Calculated properties

gaseous CClI (name: chloroiodomethylene) was studied in ωB97M-V//ωB97X-D3(BJ), where its ΔE for cation relaxation from the neutral equilibrium structure equals -0.74 eV and its energy change of the anion on relaxation from the neutral geometry equals -0.32 eV.
Within r2SCAN+rVV10, a B atom (in BCl2; bonded to 2 Cl, and to O of the surface) of reacted BCl3 (split into BCl2 (on O and Zn) and Cl (on Ga)) on clean amorphous InGaZnO$_4$ (at a coverage of 0.86/nm²) (remark: one small patch, and a learned potential made the glass; other products may be lower) is found to have a shortest B-Cl bond distance of 1.74 Å, a length of the longest boron–chlorine bond of 1.90 Å, a length of the B-O bond to the substrate of 1.30 Å and a height z (z = 0 at the top heavy atom of the adsorbate-free surface) of 1.2 Å.
the BHOC(CF$_3$)(CHC(CF$_3$)(O)) adsorbate on Ir(111) was studied in rev-vdW-DF2 (remark: some starts fell apart, so it may be short-lived), where its minimum adsorbate–surface B–Ir distance equals 2.08 Å, its minimum adsorbate–surface C–Ir distance equals 2.15 Å, its minimum adsorbate–surface O–Ir distance equals 2.03 Å, its adsorbate B–H bond length equals 1.20 Å, its adsorbate B–O bond length equals 1.37 Å and its longest intra-adsorbate O-C bond length equals 1.39 Å.
the gas-phase reaction [BH2(NEtMe)]2 → 2 BH2(NEtMe) was studied in CCSD(T)//PBE0-D3(BJ) (remark: not checked against measurements), where its ΔH_298K of dissociation equals 84.8 kJ/mol.
The (10$\bar{1}$0) inversion domain boundary with the IDB* structure in gallium(III) nitride in P6$_3$mc, no. 186 (2% in-plane biaxial tension (strain)) was studied in HSE06 on r2SCAN geometries (remark: not checked against measurements), where its fault energy per unit area equals 222 mJ/m².
Within LAK with a full core hole on r2SCAN geometries, an O atom (neighbours In at 2.09 Å (which has 5 O), In at 2.11 Å (5 O), In at 2.15 Å (5 O); 1.93 Å from the defect) at an O vacancy (charge +2; the missing O was bonded to 4 In; nearest metals In at 2.1 Å, In at 2.4 Å, In at 2.5 Å, In at 2.6 Å and Zn at 3.7 Å) in a-InGaZnO (In:Ga:Zn = 5:1:3) (remark: such values missed their lab check; a learned potential made the glass) is found to have an O K-edge XAS onset shift vs. the same atom in the defect-free structure of -0.26 eV and a change in oxygen K-edge X-ray absorption centroid energy from that of the same atom without the defect of -0.18 eV.
polar orthorhombic (Pca21) Hf0.5Zr0.5O2 with Ca on 6.25% of the cation sites and compensating vacancies on 3.12% of the O sites (stress-free, one quasi-random Hf15Zr15Ca2O62 cell, uniform polarization reversal through the tetragonal structure) was studied in HSE06 on r2SCAN+rVV10 geometries (remark: the tetragonal structure is distorted), where its calculated band gap (at the transition state) equals 5.31 eV.
Within PBE0-D3(BJ), the gas-phase reaction Si(NMe2)3(Me-amd) → Si(NMe2)2(Me-amd) + NMe2 (Me-amd: N,N'-dimethylacetamidinato) is found to have a Si-N internuclear distance to the outgoing ligand in the undissociated reactant of 1.717 Å, a summed Wiberg-Mayer bond order to the departing ligand of 0.80, a relaxed bond stiffness (inverse compliance) of the bond being cleaved of 418 N/m, a sum of Bader atomic charges over the leaving ligand in the reactant of -0.79 e and an electronic bond dissociation energy without fragment relaxation of 409 kJ/mol.
Within ωB97M-V//ωB97X-D3(BJ), gaseous MoCpF2⁺ (triplet, cation of: (cyclopentadienyl)difluoromolybdenum) (remark: the singlet is spin-contaminated, so the true gap may differ much; a ground state's spin is unsure) is found to have a S–T gap E$_{singlet}$ − E$_{triplet}$ (without ZPVE) of 0.12 eV.
Within HSE06 hybrid DFT, Si on Hf's site in monoclinic HfO2 in P21/c (charge -1, spin 1/2, about C1 symmetry, nucleus: O with 1 Si at 1.67 Å and 2 Hf at 2.10 to 2.18 Å, 1.67 Å from the atom with the most spin) is found to have a p-orbital spin population in the atom's PAW sphere of 0.040 electrons.
Within vdW-DF2, CO adsorbed on bare NiAl(110) (coverage 1.08 per nm², intact) (remark: the same calculation in r2SCAN+rVV10 missed its lab check) is found to have an adsorption energy, defined as E(adsorbate/surface) − E(surface) − E(free adsorbate) of -0.80 eV.
Within transition-state theory on r2SCAN+rVV10, the reaction HfCl4 → HfCl3* + Cl* at a full inhibitor layer of butylphosphonic acid (bound by BuPO3H2 → PC4H10O3* + ½ H2; 5.7 per nm²) on bare Ru(0001) (1.57 nm² cell, gas at 10 Pa) (remark: not checked against measurements; a higher saddle may lie on the way; an inhibitor lifts off the surface, over an unknown barrier; from a constrained structure, not a true saddle; includes a rearrangement of the surface; the inhibitors move aside, over an unknown barrier; the reference layer relaxed to a lower form; with estimated vibrations) is found to have a log10(r$_{net}$ / s⁻¹) per site at 150 °C, competing reactions neglected of -24.3, a log10(r$_{net}$ / s⁻¹) per site at 250 °C, competing reactions neglected of -19.8 and a log10(r$_{net}$ / s⁻¹) per site at 350 °C, competing reactions neglected of -16.7.
Within CCSD(T)//PBE0-D3(BJ), the gas-phase reaction SbH2Br → SbH + HBr (remark: not checked against measurements) is found to have an enthalpy change of the reaction at 298 K of 154.7 kJ/mol.
Within rev-vdW-DF2, As in place of one Rh atom 4.0 Å below the Rh(110) surface (remark: this method missed its lab check on pure metals) is found to have a ΔE for host + AsH$_3$(g) → host with As in place of one Rh + 3/2 H$_2$(g) + Rh(s) of -0.98 eV and an E$_{seg}$ (vs. equivalent site 5.2 Å deep, negative when this site is preferred) of -0.03 eV.
the aqueous cleavage of the Si-Si bond of Si(SiH3)2(OH)-SiH3 (a cluster model of silicon) by F⁻ with NH4⁺ (3 further explicit waters, etchant at 1 mol/L, its parts already together, associative path) was studied in PBE0-D3(BJ)/SMD//B3LYP-D4 (remark: this method missed its lab check; in ωB97M-V/SMD it lies below a neighboring minimum, so is no barrier from that side), where its ΔG(TS2, Si–Si cleavage) vs. separated reactants at 25 °C equals 68.8 kJ/mol and its free energy of the H-transfer transition state TS3 relative to the isolated reactants at 25 °C equals 64.2 kJ/mol.
Within optB88-vdW//rev-vdW-DF2, the reaction chain-C6* → CCCCC* + C* on Al/Rh-terminated RhAl(110) (chain-C6: a chain of bare carbon atoms) (remark: the same calculation in rev-vdW-DF2 missed its lab check) is found to have a forward activation barrier from the adsorbed reactant of 2.50 eV.